| Crystal | Symmetry | System | Theory | Remark | Result |
|---|---|---|---|---|---|
| CaMnF6 | P312 | La substituting for Ca, 1 in 6 | r²SCAN | - | length of lattice vector a 5.111 Å; lattice parameter c 4.887 Å; avg. dopant–NN distance (6 neighbors) 2.342 Å; volume change per atom 2.333 % |
| Au3Cu2Pd3 (100) | Immm, No. 71 | 3.9 Å film | HSE12 | doubtful: it includes the strain energy of another functional's geometry | surface energy γ 1.37 J m⁻² |
| Ca3Pd2Sn3 (010) | C2/m, No. 12 | 11.5 Å film | BEEF-vdW | doubtful: it includes the strain energy of another functional's geometry | surface energy γ 1.01 J m⁻² |
| HfPtPd2 | P4/mmm | - | PBEsol | - | DOS within ~0.4 eV of E_F 0.344 states/eV per atom; G_VRH 103.7 GPa; polycrystalline Young's modulus (Hill) 269.1 GPa; elastic modulus C11 328.9 GPa; elastic modulus C12 180.4 GPa; elastic modulus C13 163.7 GPa |
| ordered Mg0.5Hg0.5Se (010) | Cm, No. 8 | 8.6 Å film | HSE03 | - | ionization potential 6.29 eV |
| Pb2As3O6Br | P21/m | S substituting for Br, 1 in 4 | r²SCAN+rVV10 | - | net spin magnetisation per cell 1 Bohr magnetons; maximum site-projected spin moment 0.777 Bohr magnetons |
| AlAs3GaIn | C2, No. 5 | neutral Ga on the As site (GaAs) (next to 2 Al, 1 Ga and 1 In), 36-atom cell, from the pure elements | r²SCAN+D3(BJ) | - | defect formation enthalpy ΔH_f 2.71 eV |
| Cd3Hg3S5Te | Cm | In substituting for Hg (next to 4 S), 1 in 9 | HSE06 | - | computed maximum gap around the Fermi energy 0.936 eV; computed electronic gap between occupied and empty levels 0.000 eV |